cubic Y12Co6Cu (Im-3) / DFT-r2SCAN / highest magnetic moment on any atom 0.91 Bohr magnetons / saturation magnetization 0.07 T / abs(P(EF)) 1 % / energy gain of the FM state over the most stable alternative spin configuration 5 meV per magnetic atom
TiIrSi (Pnma) / DFT-r2SCAN / density 10.27 g/cm^3 / ΔE vs. competing phases -134 meV/atom / cohesive energy 6.56 eV per atom / density of states at the Fermi level 0.75 per eV per atom
VRh8 (I4/mmm) / the RPA on formation and cohesion (on r²SCAN's orbitals) / random-phase-approximation (RPA) formation energy -0.178 eV per atom
tetragonal stannic oxide (SnO2) (I-42d) / DFT-r2SCAN / incompressibility 13 GPa [experimental value: SnO2 (rutile, P42/mnm): bulk modulus 203 GPa]
orthorhombic calcium hafnate / DFT-HSE06 / calculated bandgap 6.2 eV
Sc6TeO12 (R-3), (0001) surface / DFT-r2SCAN / surface energy per unit area 1.0 J/m²
CdGaSbS (R3m), (11-20) surface / DFT-r2SCAN / surface energy per unit area 0.4 J/m²
triclinic Li2Fe5Si5O16 (P1) / r²SCAN+U (remark: the magnetic order is undecided) / highest magnetic moment on any atom 3.36 Bohr magnetons / saturation magnetization 0.13 T / energy gain of the FM state over the most stable alternative spin configuration -15 meV per magnetic atom
cubic Sc3SbTe3 (Pm-3m) / DFT-r2SCAN / density 5.35 g/cm^3 / ΔE vs. competing phases 110 meV/atom / cohesive energy 4.29 eV per atom / density of states at the Fermi level 0.20 per eV per atom
tetragonal AlCrSbO6 (P-421m) / DFT-r2SCAN / modulus of rigidity 130 GPa / elastic modulus 328 GPa
cubic CsCrN2 (Fd-3m) / DFT-r2SCAN / highest magnetic moment on any atom 0.99 Bohr magnetons / saturation magnetization 0.17 T / abs(P(EF)) 81 % / energy gain of the FM state over the most stable alternative spin configuration 29 meV per magnetic atom
tetragonal Sc4GeTe2 (I-42d) / DFT-r2SCAN / mean atomic volume 22 Å³ per atom